Simulation summary

Within RPBE, Sc at the Σ9 (221)[1-10] symmetric tilt grain boundary in fcc Cu (one solute atom per 0.77 nm²) (remark: only its sign in r2SCAN was checked against measurements) is found to have a free-surface minus interface segregation energy per solute atom (Rice-Wang, negative = embrittling), with the solute at its as-cleaved surface site of 0.33 eV.